DFT results

With r2SCAN, we obtain for TiCuGa2 [Cmcm] (on the lattice of ScCuGa2) a bulk modulus of 86 GPa.

Calculations on Nb3Mo5 [Imm2] with PET-OMAD-S (machine-learned potential) yield a bulk modulus of 216 GPa.

Calculations on Fe2PtAgNi4 [P4/mmm] with PBEsol yield a bulk modulus of 208 GPa.

With HSE06, we obtain for Pb2ZrTaO6 [Fm-3m] a bulk modulus of 187 GPa.

Calculations on Ta3W [Immm] with EAM (force field) yield a bulk modulus of 216 GPa.

Calculations on Sr2CdH6 [P-3m1] with LDA yield a bulk modulus of 56 GPa.

Calculations on CSe2 [P42/mnm] (at 0.5 GPa) with r2SCAN+D3(BJ) yield a bulk modulus of 9 GPa.

Calculations on NaNi2In2 [C2/m] with PET-OMat-S (machine-learned potential) yield a bulk modulus of 51 GPa.

With r2SCAN+rVV10, we obtain for Mo2Zr2S5Te3 [P3m1] (on the lattice of Mo2W2S5Te3) a bulk modulus of 69 GPa.

Calculations on Cd3Zn2STe4 [Cm] with r2SCAN yield a bulk modulus of 47 GPa.

Calculations on TaMoW2Co8 [P3m1] with PBEsol yield a bulk modulus of 302 GPa.

With MACE-MPA-0 (machine-learned potential), we obtain for Ce2PdRh5B2 [I4/mmm] a bulk modulus of 184 GPa.

Calculations on TiMnCo4 [F-43m] with MACE-MPA-0 (machine-learned potential) yield a bulk modulus of 163 GPa.

Calculations on LaCoPtSi2 [P4/nmm] (on the lattice of LaIrPtSi2) with SevenNet-l3i5 (machine-learned potential) yield a bulk modulus of 99 GPa.

Calculations on ScBr3 [P63/m] with r2SCAN yield a bulk modulus of 9 GPa.

With PET-OMat-S (machine-learned potential), we obtain for AlNb4Mo5 [P4/mmm] a bulk modulus of 200 GPa.

With r2SCAN, we obtain for Rb2NiCl5 [I4mm] a bulk modulus of 14 GPa.

With SevenNet-0 (machine-learned potential), we obtain for Rh3PtAl4 [Pmmm] (remark: doubtful: it relaxed to a cell whose proportions differ from the given one's by over 8%) a bulk modulus of 198 GPa.

With PBEsol, we obtain for MgSe2 [Pnnm] a bulk modulus of 53 GPa.

Calculations on Rh5Ni [P-3m1] with SevenNet-l3i5 (machine-learned potential) yield a bulk modulus of 253 GPa.

Calculations on TaCu5 [C2/m] with PBEsol yield a bulk modulus of 175 GPa.

Calculations on TiCrN [P4/nmm] with r2SCAN yield a bulk modulus of 276 GPa.

Calculations on YGa2 [I41/amd] with PET-OMat-S (machine-learned potential) yield a bulk modulus of 71 GPa.

With PBEsol, we obtain for CsZn2I5 [C2] a bulk modulus of 8 GPa.

Calculations on KBaBi [P-62m] with r2SCAN yield a bulk modulus of 22 GPa.

With SevenNet-l3i5 (machine-learned potential), we obtain for Ti2NbWCo4Al4 [Cm] a bulk modulus of 171 GPa.

Calculations on SrRu2Se6 [P-31m] with MACE-MPA-0 (machine-learned potential) yield a bulk modulus of 61 GPa.

With PET-MAD-S 1.6 (machine-learned potential), we obtain for Sr2OPo [P4/nmm] a bulk modulus of 47 GPa.

Calculations on TaWIrNi5 [Amm2] with PBEsol yield a bulk modulus of 275 GPa.

With PET-MAD-S 1.6 (machine-learned potential), we obtain for Y2AsSb [P-3m1] a bulk modulus of 66 GPa.

Calculations on Mn3HgS2Se2 [R3m] with SevenNet-0 (machine-learned potential) yield a bulk modulus of 52 GPa.

With HSE06, we obtain for PtPdAuGa [P4mm] a bulk modulus of 175 GPa.